Simulation summary

According to GGA-PBEsol, Na4Cd2CS2 (P4/mmm) has a density of electronic states g(E) within roughly 0.2 eV on either side of the Fermi level of 0.396 states/eV per atom. At the AM05 level, Ti<sub>3</sub>NiSi<sub>4</sub> (Pm) shows a density of electronic states g(E) within roughly 0.2 eV on either side of the Fermi level of 0.489 states/eV per atom. At the GGA-PBE level, Sc<sub>2</sub>ZnPb (P4/mmm) (+1.5% uniaxial strain along [100]) shows a density of electronic states g(E) within roughly 0.2 eV on either side of the Fermi level of 0.655 states/eV per atom and an average Fermi velocity of 3.111 10⁵ m/s. At the LDA level, orthorhombic NiGe shows a density of electronic states g(E) within roughly 0.2 eV on either side of the Fermi level of 0.267 states/eV per atom. At the SCAN level, In4GaAsSb4 (R-3m) shows a density of electronic states g(E) within roughly 0.2 eV on either side of the Fermi level of 0.573 states/eV per atom. At the r²SCAN level, ZnSbPO (P4/nmm) (at 3 GPa) shows a density of electronic states g(E) within roughly 0.2 eV on either side of the Fermi level of 0.057 states/eV per atom. According to GGA-PBE, Pd2GeSi (P21/m) has a density of electronic states g(E) within roughly 0.2 eV on either side of the Fermi level of 0.258 states/eV per atom. At the WC level, NbSbBr (P3m1) (+1% biaxial strain in the (0001) plane) shows a density of electronic states g(E) within roughly 0.2 eV on either side of the Fermi level of 0.765 states/eV per atom and an average Fermi velocity of 3.291 10⁵ m/s.